DFT results

r²SCAN+rVV10 gives the (110) surface of tetragonal Co1 Pd1 Ti2 [P4/mmm, no. 123] (5.9 Å thick layer) (remark: doubtful) a surface energy of 2.17 J/m2. TM predicts that the (110) surface of NiSbO2 [C2221] (8.8 Å film) (remark: doubtful: it includes the strain energy of another functional's geometry) has a surface energy of 0.46 J/m2. PET-OMAD-S (machine-learned potential) gives the (100) surface of tetragonal Cd1 Hg2 Te5 Zn2 [I-4m2, no. 119] (6.7 Å thick layer) a surface energy of 0.25 J/m2. MS-PBEl gives the (001) surface of monoclinic Al1 K1 S2 [C2/c, no. 15] (10.1 Å thick layer) (remark: doubtful: it includes the strain energy of another functional's geometry) a surface energy of 0.47 J/m2. DFT-PBEsol predicts that the (110) surface of Heusler ScPd2In [Fm-3m, no. 225] (4.6 Å thick layer) has a surface energy of 1.27 J/m2. SCAN+rVV10 predicts that the (11-20) surface of trigonal Ce1 O6 Ti2 [P-31m, no. 162] (10.1 Å thick layer) (remark: doubtful: it includes the strain energy of another functional's geometry) has a surface energy of 1.35 J/m2. DFT-r2SCAN gives the (110) surface of Ti2MnFe [Fm-3m] (6.2 Å film) (remark: doubtful) a surface energy of 2.09 J/m2. optPBE-vdW predicts that the (110) surface of tetragonal Ag1 Cu3 [P4/mmm, no. 123] (9.5 Å thick layer) (remark: doubtful: it includes the strain energy of another functional's geometry) has a surface energy of 1.23 J/m2.